Sn₂SiSe₆ [R3̄]
functional: HSE06+D3(BJ)
calculated minimum direct energy gap: 1.344 eV